{"formula": "O vacancy near the interface of an amorphous HfO₂ layer on a WSe₂ monolayer", "case": "2.0 Å from interface 2 in a-HfO₂, coordinated by 3 Hf", "xc": "TASK", "remark": "one site in one model; one charge is only metastable; a lower structure may be missing; the same calculation in HSE06 missed its lab check", "transition level above valence band of monolayer WSe2 (+2/+1) [eV]": 1.73}